Formula & Space group & System & Functional & Energy relative to the unstrained cell [meV/atom] & Uniaxial stress, positive in tension [GPa] \\
\hline
AlBNAs & No. 160 & ε_[0001] = -1%, uniaxial & PBE+rVV10L & 1.355 & -3.368 \\